1. CdHgTe2 (space group P3m1): r2SCAN (remark: doubtful: the gap is so narrow that the bands may be inverted) harmonic mean of the directional hole effective masses 0.087 mₑ
2. RbKPtI6 (space group F-43m), uniaxial strain ε = +1.5% along [111]: PBE (remark: doubtful: the gap is so narrow that the bands may be inverted) harmonic mean of the directional hole effective masses 0.749 mₑ
3. CsKMgSe2 (space group P-4m2): GLLB-SC (remark: doubtful) harmonic mean of the directional hole effective masses 1.657 mₑ
4. WMo3O8 (space group P-6m2), uniaxial strain ε = -1% along [1-100]: rev-vdW-DF2 harmonic mean of the directional hole effective masses 0.559 mₑ, E(ε) − E(0) 1.652 meV/atom, stress along the uniaxial loading direction (positive for tension) -4.371 GPa
5. KMgYN2 (space group P-4m2), under 2 GPa pressure: PBEsol harmonic mean of the directional hole effective masses 2.496 mₑ
6. GeSb2S2Te2, 2D sheet, +1.6% in-plane biaxial strain: r2SCAN harmonic mean of the directional hole effective masses 1.562 mₑ
7. Ge2Sc2Se5 (space group P-3m1): rev-vdW-DF2 harmonic mean of the directional hole effective masses 0.730 mₑ
8. AlF3 (space group Pm-3m), -2% (001) biaxial strain: LDA (remark: doubtful) harmonic mean of the directional hole effective masses 2.127 mₑ
9. InGa3Se3S (space group P3m1), +1% (0001) biaxial strain: PBE+D3(BJ) harmonic mean of the directional hole effective masses 0.205 mₑ, E(ε) − E(0) 1.551 meV/atom, average in-plane stress (tensile positive) 0.983 GPa
10. SrPbZr2O6 (space group I-42m): PBE (remark: doubtful) harmonic mean of the directional hole effective masses 1.595 mₑ
11. Al4P3As (space group Amm2): LDA harmonic mean of the directional hole effective masses 0.307 mₑ, G_VRH 45.40 GPa, modulus of elasticity (Hill average) 115.8 GPa
12. high quartz (SiO2), uniaxial strain ε = -0.5% along [0001]: r2SCAN (remark: doubtful) harmonic mean of the directional hole effective masses 2.861 mₑ
13. Y2Sc5GaN8 (space group C222): r2SCAN harmonic mean of the directional hole effective masses 0.371 mₑ
14. Ta3SbO10 (space group Pmm2): optB88-vdW harmonic mean of the directional hole effective masses 2.020 mₑ
15. MgO (space group Fm-3m), +3% biaxial strain in the (001) plane, other dimensions held: PBEsol harmonic mean of the directional hole effective masses 0.808 mₑ, E(ε) − E(0) 17.67 meV/atom, average in-plane stress (tensile positive) 9.676 GPa
16. ScPb2NbO6 (space group Amm2), -4.5% (100) biaxial strain, out-of-plane dimension fixed: PBEsol (remark: doubtful) harmonic mean of the directional hole effective masses 0.531 mₑ
17. KLi4NbO5 (space group P-1): PBEsol (remark: doubtful) harmonic mean of the directional hole effective masses 2.474 mₑ
18. HfZr3S8 (space group P1): r2SCAN harmonic mean of the directional hole effective masses 0.487 mₑ
19. MgScGaO4 (space group R3m), -0.8% (0001) biaxial strain: PBEsol (remark: doubtful) harmonic mean of the directional hole effective masses 1.473 mₑ
20. NaLaSn2O6 (space group P4/mmm): PBE (remark: doubtful) harmonic mean of the directional hole effective masses 2.062 mₑ
21. Hf4S7Se (space group P3m1): r2SCAN+rVV10 harmonic mean of the directional hole effective masses 0.733 mₑ
22. Pt3SSe5, sheet: LAK (remark: doubtful) harmonic mean of the directional hole effective masses 0.849 mₑ
23. zinc-blende GaN, +2% (110) biaxial strain: r2SCAN harmonic mean of the directional hole effective masses 0.365 mₑ, E(ε) − E(0) 11.82 meV/atom, average in-plane stress (tensile positive) 8.138 GPa; vs measured: unstrained GaN (wurtzite, P63mc): hole mass = 0.8 m_e (approximate)
24. AgCuBr2 (space group P3m1), +1.5% (0001) biaxial strain, out-of-plane dimension fixed: PBE harmonic mean of the directional hole effective masses 0.557 mₑ, E(ε) − E(0) 2.251 meV/atom, average in-plane stress (tensile positive) 0.925 GPa
25. GeSi4 (space group R3m), -1% (10-10) biaxial strain: GFN1-xTB (tight binding) harmonic mean of the directional hole effective masses 0.277 mₑ, E(ε) − E(0) 2.271 meV/atom, average in-plane stress (tensile positive) -1.644 GPa
26. Mg5ZnO6 (space group C2/m), +1.5% (010) biaxial strain: revPBE+D3(BJ) (remark: doubtful) harmonic mean of the directional hole effective masses 1.596 mₑ
27. Al2InGaO6 (space group P-6m2): PBEsol (remark: doubtful) harmonic mean of the directional hole effective masses 1.770 mₑ
28. tetragonal WO3 (space group P4/ncc), +3.6% (001) biaxial strain: r2SCAN (remark: doubtful) harmonic mean of the directional hole effective masses 1.649 mₑ, E(ε) − E(0) 21.40 meV/atom
29. TiSi5N8 (space group F-43m): LDA harmonic mean of the directional hole effective masses 0.855 mₑ
30. GaBP2 (space group P-4m2): PBEsol (remark: doubtful: the gap is so narrow that the bands may be inverted) harmonic mean of the directional hole effective masses 0.237 mₑ
31. Na2ZnO2 (space group Ibam): PBEsol (remark: doubtful) harmonic mean of the directional hole effective masses 1.314 mₑ
32. cubic CsSnBr3 (space group Pm-3m), uniaxial strain ε = -1% along [110]: PBE harmonic mean of the directional hole effective masses 0.071 mₑ, E(ε) − E(0) 0.211 meV/atom, stress along the uniaxial loading direction (positive for tension) -0.165 GPa